WMoS₄, nanosheet by DFT (PBEsol) → computed Eg (direct) 1.816 eV
wurtzite cadmium sulfide by GW (G₀W₀@PBE) → computed Eg (direct) 2.220 eV [expt.: band gap 2.5 eV (wurtzite, bulk)]
PbCaTi₂O₆ in R3m, #160, ε_biax = -3% in the (0001) plane by HSE06 hybrid DFT → computed Eg (direct) 3.706 eV
KLiNb₂O₆ in R3, #146 by GW (G₀W₀@PBE) → computed Eg (direct) 4.177 eV